Computed values

| Crystal | Space group | Theory | Hole mass (along c) [m_e] | Hole mass (along b) [m_e] | Hole mass (along a) [m_e] |
|---|---|---|---|---|---|
| Sm2CN3Cl | Cmmm, #65 | r2SCAN meta-GGA | 0.59 | 2.7 | 4.0 |